DFT results

CaCo2Ge2 (space group I4/mmm) (on the lattice of BaCo2Ge2) was studied in HSEsol, where its frequency of the lowest Γ-point optical mode (negative values denote imaginary frequencies) equals 91.29 cm⁻¹.

Within DFT-HSE06, trigonal ZnLiCsF6 (space group P312) (lattice parameters set to CsLiHgF6 values) is found to have a frequency of the lowest Γ-point optical mode (negative values denote imaginary frequencies) of -446.6 cm⁻¹.

tetragonal In3AuBa (space group I4mm) (biaxial ε∥ = +1%, (110) plane) was studied in PET-MAD-S 1.6 (machine-learned potential), where its frequency of the lowest Γ-point optical mode (negative values denote imaginary frequencies) equals 46.76 cm⁻¹.

LiAlSe2O8 (space group C2/m) was studied in DFT-PBEsol, where its frequency of the lowest Γ-point optical mode (negative values denote imaginary frequencies) equals 104.7 cm⁻¹, its ⟨ε∞⟩ equals 3.086 and its polarization-averaged long-wavelength refractive index equals 1.757.

tetragonal Co2CaSi2 (space group I4/mmm) (+3% [110] uniaxial strain) was studied in DFT-HSE06, where its frequency of the lowest Γ-point optical mode (negative values denote imaginary frequencies) equals 198.5 cm⁻¹.

Within DFT-PBEsol, trigonal K2CsBr3 (space group P-3m1) is found to have a frequency of the lowest Γ-point optical mode (negative values denote imaginary frequencies) of 45.19 cm⁻¹.

Within SevenNet-0 (machine-learned potential), tetragonal Cd3La2Ca (space group P4/mmm) is found to have a frequency of the lowest Γ-point optical mode (negative values denote imaginary frequencies) of 37.75 cm⁻¹.

Within DFT-r2SCAN, AlB2-type ZrB2 (+2.25% shear, axes [11-20] and [1-100]) is found to have a frequency of the lowest Γ-point optical mode (negative values denote imaginary frequencies) of 444.8 cm⁻¹.

Within DFT-PBEsol, Pb7HgTe8 (space group Pmmm) is found to have a frequency of the lowest Γ-point optical mode (negative values denote imaginary frequencies) of -31.44 cm⁻¹.

Within PET-MAD-S 1.6 (machine-learned potential), InGaAl2Sb2As2 (space group Cm) is found to have a frequency of the lowest Γ-point optical mode (negative values denote imaginary frequencies) of 40.94 cm⁻¹.

Within PET-OMat-S (machine-learned potential), rhombohedral Zn3MgSe4 (space group R3m) is found to have a frequency of the lowest Γ-point optical mode (negative values denote imaginary frequencies) of 39.50 cm⁻¹.

Within DFT-HSE06, trigonal NbHfZrN3 (space group P3m1) (biaxial ε∥ = -1.5%, (0001) plane) is found to have a frequency of the lowest Γ-point optical mode (negative values denote imaginary frequencies) of 126.5 cm⁻¹.